Computed values

Q: What does r²SCAN give for Ag2S3 [Fdd2, orthorhombic]?
A: The r2SCAN electronic dielectric constant is 7.10.

Q: What does r²SCAN give for CuAlSi2As4 [I-42m]?
A: The r2SCAN electronic dielectric constant is 13.07.

Q: What does r²SCAN give for Cd2SiTe4 [I-4, tetragonal]?
A: The r2SCAN electronic dielectric constant is 8.50.

Q: What does r²SCAN give for Cs4Sr4(AsO3)3(BO3) [R3, rhombohedral]?
A: The r2SCAN electronic dielectric constant is 2.80.

Q: What does r²SCAN give for Cu4MoO5 [I-4, tetragonal]?
A: The r2SCAN electronic dielectric constant is 7.87.

Task: estimate the r²SCAN result for LiMgScWN4 [Pc, monoclinic].
Answer: r2SCAN electronic dielectric constant 5.81

Q: What does r²SCAN give for KNaNbOF5 [Pna21]?
A: The r2SCAN electronic dielectric constant is 2.12.

Task: estimate the r²SCAN result for Zn10Ni3O16 [C2/m, monoclinic].
Answer: r2SCAN electronic dielectric constant 7.49

Task: estimate the r²SCAN result for sodium tin tribromide [R3c, rhombohedral].
Answer: r2SCAN electronic dielectric constant 4.12

Q: What does r²SCAN give for ScBO3 [Cmcm]?
A: The r2SCAN electronic dielectric constant is 3.55.

Q: What does r²SCAN give for Tl2GaAlTe4 [I-42m, tetragonal]?
A: The r2SCAN electronic dielectric constant is 10.14.

Q: What does r²SCAN give for Be9Si3N10 [Pm, monoclinic]?
A: The r2SCAN electronic dielectric constant is 4.34.

Q: What does r²SCAN give for Bi2OS2 [P4/nmm, tetragonal]?
A: The r2SCAN electronic dielectric constant is 13.17.

Task: estimate the r²SCAN result for NaLiMo2O2Br2F8 [P-1, triclinic].
Answer: r2SCAN electronic dielectric constant 2.92

Q: What does r²SCAN give for BeAl2SiN4 [I-4, tetragonal]?
A: The r2SCAN electronic dielectric constant is 4.27.

Q: What does r²SCAN give for Na2S3 [Cmc21]?
A: The r2SCAN electronic dielectric constant is 4.96.

Task: estimate the r²SCAN result for ordered MgSe0.5S0.5 [R-3m, rhombohedral].
Answer: r2SCAN electronic dielectric constant 5.33

Q: What does r²SCAN give for wurtzite aluminium arsenide [P6_3mc, hexagonal]?
A: The r2SCAN electronic dielectric constant is 8.18.
In experiments on AlAs (F-43m), the electronic permittivity is 8.16 (300 K).

Q: What does r²SCAN give for Cd2GeSiAs4 [I-4, tetragonal]?
A: The r2SCAN electronic dielectric constant is 12.63.

Task: estimate the r²SCAN result for indium orthotantalate [I4_1md, tetragonal].
Answer: r2SCAN electronic dielectric constant 4.64

Task: estimate the r²SCAN result for LiAl2PS2 [Cmc2_1, orthorhombic].
Answer: r2SCAN electronic dielectric constant 4.89

Task: estimate the r²SCAN result for Sb(BO3)(TeO3) [P21].
Answer: r2SCAN electronic dielectric constant 3.71

Q: What does r²SCAN give for Mg3Al8Si3P14 [Pm, monoclinic]?
A: The r2SCAN electronic dielectric constant is 7.57.

Q: What does r²SCAN give for Nb3TeIBr3Cl3 [P3m1, trigonal]?
A: The r2SCAN electronic dielectric constant is 6.28.

Task: estimate the r²SCAN result for magnesium monosulfide [P6_3/mmc, hexagonal].
Answer: r2SCAN electronic dielectric constant 4.05
As measured, MgS (rock-salt, Fm-3m) has an electronic permittivity of 5.11.

Q: What does r²SCAN give for Cs2ScRe(CN)6 [Fm-3m, cubic]?
A: The r2SCAN electronic dielectric constant is 4.28.

Task: estimate the r²SCAN result for Cs2SmReN4 [Pc, monoclinic].
Answer: r2SCAN electronic dielectric constant 4.93

Q: What does r²SCAN give for MgTiSb2O8 [Cmm2, orthorhombic]?
A: The r2SCAN electronic dielectric constant is 4.36.

Q: What does r²SCAN give for KSbS2 [C2/c, monoclinic]?
A: The r2SCAN electronic dielectric constant is 5.32.

Task: estimate the r²SCAN result for wurtzite BeO [P63mc].
Answer: r2SCAN electronic dielectric constant 2.95
Experimentally, it has an electronic permittivity of 3 (optical dielectric constant).

Q: What does r²SCAN give for Sr5P3H [P6_3/mcm, hexagonal]?
A: The r2SCAN electronic dielectric constant is 7.30.

Task: estimate the r²SCAN result for CaMg2WN4 [Pmn2_1, orthorhombic].
Answer: r2SCAN electronic dielectric constant 4.64